DFT results

According to r²SCAN+rVV10//rev-vdW-DF2, atomic fluorine adsorbed as a layer on Co/Si-terminated CoSi2(110) (A = 1.21 nm²) (remark: not checked against measurements) has an adlayer formation energy per adsorbate at 0.8/nm², with gas-phase F2 as the reference state of -4.12 eV and an adlayer formation energy per adsorbate at 2.5/nm², with gas-phase F2 as the reference state of -4.18 eV.
At the r²SCAN+rVV10 level, wurtzite AlN with B on 20.8% of the cation sites (stress-free, one quasi-random Al38B10N48 cell) shows an average effective coordination number of Al of 4.0, a mean interatomic distance from Al to its bonded neighbors of 1.874 Å, an average effective coordination number of B of 3.9, a mean interatomic distance from B to its bonded neighbors of 1.642 Å, an average effective coordination number of N of 3.6 and a mean interatomic distance from N to its bonded neighbors of 1.795 Å.
According to ωB97M-V//r²SCAN+rVV10, the reaction N-H* + SiMe3(NHSiMe3) → N-SiMe3* + SiMe3(NH2) (first ligand exchange) on β-Si3N4(0001) surface with 6.0 NH2/nm² and 6.0 NH/nm² (surface supercell of 1.50 nm²) (remark: r2SCAN+rVV10 missed its lab check on barriers) has an activation barrier relative to the adsorbed state of 2.15 eV, an apparent barrier referenced to separated reactants of 1.47 eV, a reverse barrier height with respect to the products in their adsorbed state of 2.19 eV and an energetic span of the reaction path, desorption included (largest rise from any state to a later one) of 2.15 eV.
At the TASK level, N vacancy close to the Si(001)/Si3N4 interface (d_int = 0.1 Å (in Si, from interface #1)) (remark: one site in one model; the same calculation in HSE06 missed its lab check) shows an Et − Ev (+1/0), Si of 0.07 eV and an Et − Ev (0/-1), Si of 0.51 eV.
At the HSE06 on r²SCAN+rVV10 geometries level, wz-GaN (stress-free, lowest unconstrained path found for polarization reversal in 48 formula units) shows a computed band gap (at the transition state) of 3.08 eV.
At the r²SCAN ΔSCF on r²SCAN+rVV10 geometries level, a surface Zr atom (bonded to 6 O, and to O of the adsorbate; 1.5 Å below the adsorbate-free surface's top heavy atom; one of 2 alike) beside reacted hexafluoroacetylacetone (enol) (split into C5HF6O2 (on Zr) and H (on O)) on hydroxylated m-ZrO2(-111) at a bridging OH coverage of 4.5 nm⁻² (adsorption density 0.75 nm⁻²) (remark: its lab check passed, but had no case like this; other products may be lower; less sure for a transition metal in a compound) shows a Zr 3d5/2 chemical shift referenced to the substrate's own Zr 3d5/2 line of 0.09 eV, a ΔBE_initial(Zr 3d5/2) vs. substrate peak of 0.04 eV and a final-state contribution to the Zr 3d5/2 core-level shift relative to the substrate peak of 0.05 eV.
According to ωB97M-V//ωB97X-D3(BJ), gaseous B(SiH3)2⁻ (triplet, anion of: bis(silyl)boron) (remark: the singlet is spin-contaminated, so the true gap is probably about twice this) has a singlet–triplet splitting ΔEST (singlet minus triplet, no ZPE) of 0.41 eV.
According to harmonic transition-state theory on r²SCAN+rVV10//rev-vdW-DF2, the splitting of surface-bound CH3C(CH3)NC into surface-bound CH3C(CH2)NC and H on the Ni/Si-terminated (111) face of NiSi already carrying 13.0 adsorbed silicon atoms per square nanometer (A = 1.16 nm²) (remark: the same calculation in rev-vdW-DF2 missed its lab check on clean surfaces' barriers) has a log10(k1/s⁻¹), forward step, T = 200 °C of 2.9, a log10(k1/s⁻¹), forward step, T = 300 °C of 4.5 and a log10(k1/s⁻¹), forward step, T = 400 °C of 5.6.
Measurements on TiSi2 (Fddd) find a work function of 3.95 eV. At the rev-vdW-DF2 level, the (010) surface plane of orthorhombic titanium disilicide (TiSi2) (Fddd, no. 70) (outer planes as cut: Si/Si/Ti/Si at depths of 0.0/0.6/1.4/2.1 Å, axes: 4.8 × 8.3 × 8.5 Å) (remark: not checked against measurements) shows a work function φ of 4.56 eV.
According to r2SCAN meta-GGA, Ta at the Σ5 (210)[001] symmetric tilt grain boundary in fcc Cu (one solute atom per 0.86 nm²) (remark: only its sign was checked against measurements) has a free-surface minus interface segregation energy per solute atom (Rice-Wang, negative = embrittling), with the solute at its as-cleaved surface site of 1.65 eV and a change in work of separation per unit area (solute left in its as-cleaved position) of 0.31 J/m2.
According to PBEsol ΔSCF on r²SCAN+rVV10 geometries, an N atom (in C7H11HfN; bonded to 2 C and Hf; accepting an H bond from O) of the adsorbed product of the step O-Hf(C5H5)(NMe2)2* + H → O-Hf(C5H5)(NMe2)* + HNMe2 (earlier: HfCp(NMe2)3 binds at O-H and loses NMe2 as HNMe2) on hydroxylated α-cristobalite SiO2(101) (single silanols, 4.9 OH/nm²) (adsorption density 0.61 nm⁻²) (remark: its lab check passed, but had no case like this; the product may have lower forms) has a N 1s core ionization energy (relative to the vacuum level of the surface with no adsorbate, calibrated using one experimental peak) of 403.18 eV.
According to r²SCAN+rVV10, the band of the bend of CH bonded to two C and Hf (the 7th highest in wavenumber of 8 such; one mode per cell) at the reacting site after the step O-H* + Hf(MeCp)2Me(OMe) → O-Hf(MeCp)2(OMe)* + CH4 on hydroxylated α-Al2O3(0001) with a bridging OH density of 15.3 nm⁻² (simulation cell of 1.4 nm²) (remark: not checked against measurements; the product may have lower forms) has an infrared intensity per cell for polarization perpendicular to the surface of 11 km/mol.
At the DFT (PBEsol) level, a 3-atom Ti cluster on Ta(110) (lowest form found, unreacted with the surface) (remark: the same calculation in r2SCAN+rVV10 missed its lab check) shows a binding energy per atom relative to isolated adatoms (positive = bound) of 0.35 eV, a binding energy of one atom to the rest of the adsorbed cluster, relative to an isolated adatom (positive if bound) of 0.66 eV, a ΔE per atom relative to bulk metal of 0.14 eV and a binding energy per atom relative to free atoms (positive = bound) of 5.68 eV.
At the PBEsol (partly with r²SCAN force constants) + T-matrix and Boltzmann transport level, La on Hf's site in monoclinic HfO2 (P21/c) (charge -1, no free-carrier scattering, 1e20 defects/cm³, averaged over directions) (remark: the same calculation in r2SCAN missed its lab check on dopants that give free carriers; the defect's scattering is probably a little low; the host's anharmonic force constants fit less well than usual) shows a thermal conductivity (lattice part, 200 K) of 16.7 W/(m K), a thermal conductivity (lattice part, 400 K) of 8.46 W/(m K) and a thermal conductivity (lattice part, 600 K) of 5.86 W/(m K).
According to r²SCAN + Boltzmann transport with a constant mean free path, Li5Sn2 (R-3m) (r2SCAN structure) (remark: this method missed its lab check) has an apparent Hall density at T = 295 K based on the magnitude of the average RH of 2.32 ×10²² cm⁻³ and a Hall mobility per nanometre of carrier mean free path (T = 295 K) of 1.08 cm²/(V s).
At the PBE0-D3(BJ)//ωB97X-D3(BJ) level, gaseous GeH3Br (name: bromogermane) shows a vertical ionization energy of 10.41 eV.